DFT results

1. AlS4SrY (space group #11): DFT-r2SCAN field gradient Vzz (Al) 0.91 ×10²¹ V/m², field gradient's asymmetry (Al) 0.63, quadrupole coupling size (Al) 3.23 MHz, highest NQR line (Al) 0.909 MHz